Computed values

When the gas-phase protolysis Ni(tmeda)Cl2 + CH3OH → Ni(tmeda)(CH3O)Cl + HCl (tmeda: tetramethylethylenediamine) is calculated with ωB97M-V//ωB97X-D3(BJ) (remark: this method missed its lab check on transition metals' reaction enthalpies), the enthalpy of reaction at 298 K is 101.9 kJ mol⁻¹, the reaction free energy ΔG at 100 °C and 1 bar is 106.6 kJ mol⁻¹, the reaction free energy ΔG at 200 °C and 1 bar is 108.3 kJ mol⁻¹, the reaction free energy ΔG at 300 °C and 1 bar is 109.9 kJ mol⁻¹ and the reaction free energy ΔG at 400 °C and 1 bar is 111.5 kJ mol⁻¹.

We ran rev-vdW-DF2 on the formation of TiBr* and HBr* from TiBr2* and H* on the Si-terminated (021) surface of C49-TiSi2 (lattice constants a < c < b) (remark: this method puts whole depositions too far uphill) and found that its reaction energy relative to isolated adsorbed species, without coadsorbate interactions is 1.43 eV.

When a hydroxyl's O at interstitial H (charge +1) in a-InGaZnO4 (cooling rate 3 K/ps) is calculated with LAK ΔSCF on r²SCAN geometries (remark: a learned potential made the glass; some sites include a lasting rearrangement of the glass), the 1σ of the O 1s CLS (N = 26 sites) is 0.29 eV.

We ran r²SCAN+rVV10 on Hf(OtBu)4 adsorbed on bare Ru(0001) (coverage 0.63 per nm², intact) and found that its q_ads (Bader, net) is -0.25 e and its ΔΦ_ads is -1.66 eV.

When an excess Ru atom in non-crystalline Si3N4 (mean over cells' lowest sites) is calculated with PBEsol on r²SCAN geometries (remark: not checked against measurements; a learned potential made the glass; the guest binds to a flaw of the glass in some cells), the trap level E_t − E_v (2+/1+) is 0.46 eV, the trap level E_t − E_v (1+/0) is 1.25 eV and the trap level E_t − E_v (0/1-) is 1.58 eV.

When an O interstitial defect complexed with an O interstitial defect in 4H-carborundum (4H polytype, charge -1, spin 1/2, about C1 symmetry, nucleus: Si with 2 O at 1.63 to 1.75 Å and 3 C at 1.87 to 1.95 Å, 1.95 Å from the atom with the most spin) is calculated with PBEsol on HSE06 geometries (remark: this charge is never the stable one), the ∫(ρ↑ − ρ↓) dV over the atom's Voronoi cell is 0.016 electrons.

We ran ωB97M-V//r²SCAN+rVV10 with a CCSD(T) cluster correction on the etch step (*N)2(*NH)Si(NH2) + HF(g) + HF(g) → (*N)2(*NH)SiF + HF(g) + NH3(g) (HF replacing NH2, with a second HF as the proton's relay) on β-Si3N4(0001) with a NH2 coverage of 6.0 nm⁻² and a NH coverage of 6.0 nm⁻² (1.50 nm² cell) (remark: r2SCAN+rVV10 missed its lab check on barriers; a higher saddle may lie on the way; the saddle covers only a later part of the step) and found that its E_a (relative to an intermediate) is 1.15 eV and its energy of the TS referenced to the separated reactants is -0.15 eV.

We ran RPBE//r²SCAN+rVV10 on the reaction CH3* + H* → CH4(g) (recombinative desorption) at two neighbouring atoms of a step's edge (Si-CH3 and Si-H) on stepped Si(001)-(2×1) with nonrebonded SB steps, H-terminated except at the reaction site (4.73 nm² cell) (remark: r2SCAN+rVV10 missed its lab check on barriers; a spin crossing wasn't calculated; a state with two lone dangling bonds may have a lower, spin-polarized form) and found that its barrier height is 2.87 eV.

We ran rev-vdW-DF2//r²SCAN+rVV10 on the reaction MoCl5 → MoCl4* + Cl* at a full inhibitor layer of acetylacetone (enol) (bound by Hacac → C5H7O2* + ½ H2; 2.4 per nm²), less one molecule per cell, on bare platinum(111) (1.67 nm² cell) (remark: not checked against measurements; its electronic state is in doubt) and found that its activation energy E_a referenced to the adsorbed state is 0.30 eV.

When one Kr atom in regular-density glassy SiO2 (structure created by bond switching) (at one cell's bottleneck, in a ring of 7 Si and 7 O atoms, centred 2.22 Å from the nearest atom of the undisturbed glass, closest contact Kr to O 2.69 Å) is calculated with rev-vdW-DF2 on r²SCAN+rVV10 geometries (remark: the same calculation in r2SCAN+rVV10 missed its lab check on average over such films; the glass is a bond-switching model), the activation energy of permeability (peak of the lowest-barrier path across the glass, gas-phase reference) is 2.07 eV and the diffusion energy barrier ΔE_diff (top of the easiest pathway through the glass, with the lowest-energy site as zero) is 2.37 eV.

We ran PBE0-D3(BJ)//ωB97X-D3(BJ) on an intermediate of the gas-phase reaction Al(CH3CH(CH3)O)(CH3)2 + cyclo[OSiH2OSiH2OSiH2] → Al(OSiH2OSiH2OSiH2OCH(CH3)2)(CH3)2 (singlet, with both the old and the new bonds; second reactant: a molecular model of a siloxane ring of three Si; surface modeled: silica) (remark: not checked against measurements) and found that its H − H(separated reactants) at 298 K is -97.9 kJ mol⁻¹.

When an excess Mg atom in non-crystalline Si3N4 (charge 0, mean over cells' lowest sites) is calculated with PBEsol on r²SCAN geometries (remark: not checked against measurements; a learned potential made the glass; the guest binds to a flaw of the glass in some cells), the solution energy relative to bulk Mg is -1.00 eV and the solution energy relative to a free magnesium atom is -2.72 eV.

When cubic ruthenium monoaluminide [Pm-3m] (under a constant hydrostatic tension of 2 GPa, in tension along [111], other stresses relaxed, stress and strain counted from the hydrostatic state) is calculated with RPBE (remark: not checked against measurements; in r2SCAN an instability sets in before the peak), the ideal tensile strength (first maximum of the true stress) is 19.9 GPa and the engineering tensile strain at peak stress is 17.5 %.

We ran r²SCAN ΔSCF on HSE06 geometries on a Si atom (bonded to 3 N at 1.73 to 1.83 Å and 1 Si at 2.35 Å; 1.4 Å into the amorphous Si4O5N2 from the interface) in a stack of Si4O5N2 on (001)-oriented Si (remark: atoms' shifts narrowly missed their lab check; one small model of the interface; the frozen core made Si's shifts 12% too large in test molecules; includes this model's interface dipole) and found that its E_B − ⟨E_B⟩ for Si 2p (average taken inside the Si layer) is 2.57 eV.

When the ionizing collision of an electron with a free WO2(NH2) molecule producing WO(NH2) + O⁺ + 2e is calculated with CCSD(T)//ωB97X-D3(BJ) (remark: not checked against measurements; a large triples correction), the minimum energy thermochemically required for the reaction at 0 K is 21.00 eV.

We ran a collision-limit estimate on PBE0-D3(BJ) on the gas-phase reaction Ga(SiH3)Cl2 → GaCl2 + SiH3 (remark: not checked against measurements) and found that its common logarithm of an upper bound on the high-pressure-limit rate constant in s⁻¹ at 200 °C is -13.3, its common logarithm of an upper bound on the high-pressure-limit rate constant in s⁻¹ at 300 °C is -7.9 and its common logarithm of an upper bound on the high-pressure-limit rate constant in s⁻¹ at 400 °C is -4.2.